First-principles data

Formula & Symmetry & Theory & Calculated Eg [eV] \\
\hline
MgGaAlSe2STe & P1 & HSE06 hybrid DFT & 2.9 \\